First-principles data

L12 TiAl<sub>3</sub>, (111) facet, 9.1 Å film | rev-vdW-DF2 | DOS near E<sub>F</sub> (about ±0.2 eV) 0.406 states/eV per atom
Sc<sub>2</sub>NO (C2/c, monoclinic), (001) facet, 11.1 Å film | r2SCAN+rVV10 | DOS near E<sub>F</sub> (about ±0.2 eV) 0.332 states/eV per atom
copper molybdenum chloride (Cu<sub>2</sub>MoCl<sub>6</sub>) (R-3, rhombohedral), isolated sheet, 1 layer | rev-vdW-DF2 | DOS near E<sub>F</sub> (about ±0.2 eV) 0.520 states/eV per atom | spin polarisation near the Fermi level 99.98 % | max. atomic spin moment m<sub>s</sub> 1.768 Bohr magnetons
SrSn<sub>5</sub> intermetallic (Immm, orthorhombic) | TASK | DOS near E<sub>F</sub> (about ±0.2 eV) 0.379 states/eV per atom
ScRuIn intermetallic, film, in (10-10) orientation,, about 11 Å thick (on the ordered crystal's own axes) | r2SCAN meta-GGA | DOS near E<sub>F</sub> (about ±0.2 eV) 0.707 states/eV per atom
HoTl3 (Pm-3m) | HSE06 hybrid DFT | DOS near E<sub>F</sub> (about ±0.2 eV) 0.386 states/eV per atom | spin polarisation near the Fermi level -12.00 % | max. atomic spin moment m<sub>s</sub> 4.091 Bohr magnetons
Ti3Zn2Ga (Cmmm), (100) surface, 4.0 Å film | r2SCAN+SOC | DOS near E<sub>F</sub> (about ±0.2 eV) 1.918 states/eV per atom
gallium germanide (Ga<sub>5</sub>Ge) (Cmmm, orthorhombic), (010) facet, 11.9 Å film | vdW-DF3-opt2 (remark: doubtful) | DOS near E<sub>F</sub> (about ±0.2 eV) 0.424 states/eV per atom
hafnium iridium arsenide (Hf<sub>4</sub>IrAs) (P4/mcc, tetragonal), (101) facet, 8.4 Å film | DFT-LDA | DOS near E<sub>F</sub> (about ±0.2 eV) 0.919 states/eV per atom
TiIr<sub>3</sub> intermetallic (P6<sub>3</sub>/mmc, hexagonal), (10-11) facet, 9.6 Å film | DFT (PBEsol) | DOS near E<sub>F</sub> (about ±0.2 eV) 0.806 states/eV per atom
NbW<sub>2</sub>Ge<sub>2</sub>Si<sub>4</sub> (I4mm, tetragonal), (110) facet, 9.2 Å film | HSE06 hybrid DFT | DOS near E<sub>F</sub> (about ±0.2 eV) 0.415 states/eV per atom
yttrium ruthenium fluoride Y2RuF2 (I4/mmm), (100) facet, t_film = 12.2 Å | DFT (PBEsol) (remark: doubtful) | DOS near E<sub>F</sub> (about ±0.2 eV) 0.219 states/eV per atom
hafnium chromium phosphide (HfCrP), film, in (001) orientation,, about 8 Å thick, with Zr for the outermost Hf | DFT-LDA | DOS near E<sub>F</sub> (about ±0.2 eV) 0.849 states/eV per atom
Mg<sub>5</sub>Au<sub>6</sub>Ga intermetallic (Immm, orthorhombic), (001) facet, 20.8 Å film | r2SCAN meta-GGA | DOS near E<sub>F</sub> (about ±0.2 eV) 0.259 states/eV per atom
ruthenium oxide (RuO<sub>2</sub>) (P4<sub>2</sub>/mnm, tetragonal), (110) facet, 9.5 Å film | DFT (PBEsol) | DOS near E<sub>F</sub> (about ±0.2 eV) 0.710 states/eV per atom
CrCo<sub>5</sub>Ga<sub>4</sub> intermetallic (P4/mmm, tetragonal) | r2SCAN meta-GGA | DOS near E<sub>F</sub> (about ±0.2 eV) 0.422 states/eV per atom | spin polarisation near the Fermi level 37.04 % | max. atomic spin moment m<sub>s</sub> 1.621 Bohr magnetons
aluminum tin sulfide (AlSnS<sub>2</sub>) (R-3m, rhombohedral), (11-20) facet, 8.6 Å film | BLYP | DOS near E<sub>F</sub> (about ±0.2 eV) 0.245 states/eV per atom
NbPd7 (I4/mmm) | DFT (PBEsol) | DOS near E<sub>F</sub> (about ±0.2 eV) 0.545 states/eV per atom | shear modulus (VRH average) 85.20 GPa | Young's modulus (Voigt–Reuss–Hill average) 225.3 GPa | elastic modulus C<sub>11</sub> 290.2 GPa | elastic modulus C<sub>12</sub> 169.3 GPa | elastic modulus C<sub>13</sub> 173.6 GPa
Nb<sub>4</sub>Ru intermetallic (C2/m, monoclinic), (110) facet, 12.7 Å film | HSE06 hybrid DFT | DOS near E<sub>F</sub> (about ±0.2 eV) 0.755 states/eV per atom
Ir<sub>2</sub>ZnAl intermetallic (Fm-3m, cubic) | HSE06 hybrid DFT | DOS near E<sub>F</sub> (about ±0.2 eV) 0.188 states/eV per atom | average Fermi velocity 12.61 10⁵ m/s
ytterbium ruthenium germanide (YbRu<sub>2</sub>Ge<sub>2</sub>) (I4/mmm, tetragonal), (100) facet, 6.3 Å film | DFT (PBEsol) (remark: doubtful: the average over energy may be far from the value at the Fermi level itself, and can even change the other way) | DOS near E<sub>F</sub> (about ±0.2 eV) 2.396 states/eV per atom
Mg<sub>2</sub>YPd intermetallic (Cmcm, orthorhombic), (001) facet, 12.4 Å film | DFT (PBEsol) | DOS near E<sub>F</sub> (about ±0.2 eV) 0.504 states/eV per atom
Pd<sub>4</sub>Ag intermetallic (Immm, orthorhombic), (001) facet, 20.8 Å film | rVV10 | DOS near E<sub>F</sub> (about ±0.2 eV) 1.778 states/eV per atom
Ag<sub>7</sub>Cu<sub>3</sub> intermetallic (P4mm, tetragonal), (110) facet, 4.0 Å film | DFT (PBEsol) | DOS near E<sub>F</sub> (about ±0.2 eV) 0.337 states/eV per atom